Compound	Symmetry	Functional	Shear modulus [GPa]	Young's modulus (Y) [GPa]
antiperovskite Co3CuN	-	DFT (r2SCAN)	100	261
Tl2Ag2SnTe4	P2/c	DFT (r2SCAN)	7	18
Hf5Sn3O	P63/mcm	DFT (r2SCAN)	61	159
CaAgBi	P63mc	r²SCAN+rVV10	28	72
YNiRh2Si2	Imma	DFT (r2SCAN)	97	247
Ho5SiSe5	C2/m	DFT (r2SCAN)	46	112
Na5Fe3As2O10	P1	r²SCAN+U	55	137
Tb2NCl2	P-3m1	r²SCAN+D4	24	61
Nd5Se7	C2/m	DFT (r2SCAN)	30	77
Zr3Pd4Si4	Immm	DFT (r2SCAN)	93	236
HfTeO5	P21/c	DFT (r2SCAN)	74	186
TlLa4Te3	I4/mmm	r²SCAN+rVV10	29	74
Mn2Co3Si	P63/mmc	DFT (r2SCAN)	85	217
Ca3La2Sb3O14	C2/m	DFT (r2SCAN)	79	199
In4SbAs3	P-43m	r²SCAN+rVV10	26	68
HgGeSe	P21/m	r²SCAN+rVV10	11	30
KV2I6	P-31m	DFT (r2SCAN)	7	17
NdTa3O9	P21/m	DFT (r2SCAN)	93	230
Mg5FeRh6	Immm	DFT (r2SCAN)	72	183
SrGa(BO3)F2	P-62c	DFT (r2SCAN)	42	109
KNa2AgO2	Pnnm	DFT (r2SCAN)	20	50
Ta5Sb4	I4/m	DFT (r2SCAN)	58	148
6H-perovskite LiBa3Ir2O9	-	DFT (r2SCAN)	40	104
Mn4Fe2Ga3	P-3m1	DFT (r2SCAN)	43	113